Calculated properties

HSE06 on r2SCAN geometries run on a-InGaZnO4 (low density, 5.53 g/cc), metal with the most spin at an O vacancy (charge +1) (remark: not checked against measurements; a learned potential made the glass; this method's Ga and In couplings were 30 to 70% too small in two measured radicals; the isotropic part lacks core polarization; such forms are almost never the stable ones; some sites may ionize in a larger cell) finished: isotropic ⁶⁹Ga hyperfine coupling (mean over 15 sites where that is Ga) = 1525 MHz, isotropic ⁶⁹Ga hyperfine coupling (lowest of 15 sites where that is Ga) = 836 MHz, isotropic ⁶⁹Ga hyperfine coupling (highest of 15 sites where that is Ga) = 2908 MHz, scatter (1σ) of the isotropic ⁶⁹Ga hyperfine coupling (over 15 sites where that is Ga) = 568 MHz
HSE06 ΔSCF on r2SCAN geometries run on α-gallium mononitride, As(N) center, charge 0, atom: N with 4 Ga at 1.96 Å, 5.2 Å from the defect (remark: such values missed their lab check) finished: change in nitrogen 1s binding energy from its perfect-crystal value = 0.03 eV
HSE06-D3(BJ)//r2SCAN+rVV10 run on clean Ge(001)-2×1, reaction Ge2H6(g) → GeH3* + GeH3* (dissociative adsorption; the two halves go to facing atoms of two dimer rows) at whichever two nearby dimer atoms give the lowest path (bare Ge and bare Ge), 2.56 nm² cell (remark: r2SCAN+rVV10 missed its lab check on barriers) finished: Ea (relative to the adsorbed state) = 0.56 eV, ETS − E(separated reactants) = -0.23 eV, barrier for the reverse reaction = 1.45 eV, overall barrier height, largest energy difference between any state and a later, higher one = 0.56 eV
rev-vdW-DF2 run on In_3 cluster on low-cristobalite SiO2(101) with 4.9 single silanol groups per square nanometre, lowest form found, unreacted with the surface (remark: the same calculation in r2SCAN+rVV10 missed its lab check; may include a change of the surface itself) finished: energy per atom to break the cluster up completely into isolated adatoms on the surface = 0.58 eV, single-atom removal energy, referenced to an isolated adatom on the surface = 0.99 eV, average energy per atom needed to remove all atoms of the cluster from the surface to vacuum as free atoms = 1.19 eV
ωB97X-D3(BJ) run on gaseous Y(SH)2, name: bis(sulfanyl)yttrium finished: central atom–ligand distance d(Y–S) = 2.515 Å, S–Y–S angle = 128 degrees
DFT (r2SCAN) run on monoclinic hafnium(IV) oxide (#14), nearest-neighbor W(Hf)–H(i) pair, in its lowest form at each charge (remark: not checked against measurements) finished: relaxation volume in charge state 0 = -2.6 Å^3
HSE06-D3(BJ)//r2SCAN+rVV10 run on a-Al2O3 with a surface OH coverage of 7.2 per nm², MoO2Cl2 adsorbed on a full inhibitor layer of butylamine (bound by BuNH2 + OH* → C4H10N* + H2O; 3.6 per nm²), 1.11 nm² cell (remark: not checked against measurements; one patch of a glass that a learned potential made; the slab has a lower form) finished: adsorption energy for molecular (undissociated) adsorption, negative if favorable = -1.12 eV
rev-vdW-DF2 run on AlCl3 adsorbed on the Ru (0001) facet (remark: some starts fell apart, so it may be short-lived) finished: change in zero-point energy upon adsorption = 0.01 eV, Bader net charge Q_ads = 0.05 e, adsorption-induced work function change at a coverage of one adsorbate per 1.02 nm² = 0.47 eV, largest harmonic frequency of the adsorbed species = 511 1/cm
r2SCAN+rVV10 run on clean Si(001)-(2×1) under +3.0% biaxial strain, reaction SiH4(g) → SiH3* + H* (dissociative adsorption) at the two atoms of one dimer (bare Si and bare Si), 2.51 nm² cell finished: transition-state interatomic distance of the Si–Si bond made in the reaction = 2.85 Å, d(H–Si) at the TS (bond formed) = 1.61 Å, TS bond length of the Si–H bond that is cleaved = 1.69 Å, lower bound on the imaginary vibrational wavenumber of the transition state = 155 1/cm
r2SCAN+rVV10 run on isolated slab with 4 metal-atom layers built from bulk ferroelectric Pca21 Hf0.5Zr0.5O2 in the (011) orientation, polar axis c, Hf and Zr in alternate planes, with 3 H2O taken up on each face and 1 × (H⁺ taken off on the positive face and H⁺ added on the negative face) per 37 Å² cell (remark: not checked against measurements; sensitive to the arrangement of H; the k-mesh can miss a band edge) finished: ionization energy I at the face with positive polarization charge = 6.75 eV, ionization potential (IP) of the negative polar face = 5.91 eV, electron affinity χ of the positively poled surface = 2.26 eV, EA of the negatively polarized surface = 1.42 eV, calculated electronic band gap (counting any surface states) = 4.49 eV
r2SCAN+rVV10 run on a CuInP2S6-type monolayer of CuInP2S6 in its polar form, the polar form is taken with its dipole pointing up, doped by two symmetric gates, carriers at 300 K, atoms held fixed, steps are vacuum above minus below, each extrapolated to the plane midway between the outermost atoms (remark: not checked against measurements) finished: potential jump when doped with 10×10¹³ h⁺/cm² = 549.0 mV, potential jump when doped with 3×10¹³ h⁺/cm² = 528.2 mV, potential jump when doped with 1×10¹³ h⁺/cm² = 506.0 mV, Δφ at zero carrier concentration = 484.7 mV, potential jump when doped with 1×10¹³ e⁻/cm² = 475.0 mV, potential jump when doped with 3×10¹³ e⁻/cm² = 456.0 mV
rev-vdW-DF2 run on BHCl2(ads) → BHCl(ads) + Cl(ads) on the Mo(110) surface (remark: this method missed its lab check) finished: intrinsic activation energy of the surface step, from the adsorbed reactant = 0.04 eV, transition-state energy referenced to the vapor-phase reactant = -2.36 eV
rev-vdW-DF2 run on InMe3 adsorbed on W(110), with half a layer of O in threefold hollows (2×1), coverage 0.88 per nm², intact (remark: not checked against measurements; at best metastable, as a reacted form is lower in r2SCAN+rVV10) finished: E_slab+ads − E_slab − E_ads,free = -0.71 eV
r2SCAN+rVV10 run on wurtzite AlN with Sc on 37.5% of the cation sites, stress-free, one quasi-random Al30Sc18N48 cell, uniform polarization reversal through the layered hexagonal structure finished: spontaneous polarisation along c, taken as half the switched charge = 107.9 μC/cm2, mean anion displacement relative to the cations = 1.037 Å, effective charge of an anion over its travel = -3.03 e
hybrid DFT (HSE06) run on Si dangling bond (backed by three Si) near the interface of SiO2 on Si(001) under 1.5% biaxial tension, 0.9 Å into the Si from interface 2 (remark: one site in one model; this method missed its lab check) finished: isotropic 29Si hyperfine parameter at the most spin-polarized atom in charge state 0 = -254.1 MHz
rev-vdW-DF2//r2SCAN+rVV10 run on beta-Si3N4 (0001) with 6.0 OH and 6.0 NH groups per nm², dimethylbis(methylcyclopentadienyl)hafnium adsorbed, 1.50 nm² cell (remark: not checked against measurements; the slab has a lower form) finished: adsorption energy for molecular (undissociated) adsorption, negative if favorable = -0.65 eV